crystal; system; theory; remark; out-of-plane IR intensity per cell [km/mol]
SiO2(101) (α-cristobalite, 4.9 single silanols/nm²); "band of the antisymmetric Ir-C stretch of CH bonded to two C and Ir (mixed with the skeletal bend at CH bonded to two C and Ir; rock of CH2 bonded to two C; the higher in wavenumber of 2 such; 2 modes per cell) at the reacting site after the step O-H* + Ir(EtCp)(cod) → O-Ir(cod)* + EtCpH (cod = 1,5-cyclooctadiene), computational cell 1.6 nm² in area"; rev-vdW-DF2; "not checked against measurements; the product may have lower forms"; 0.4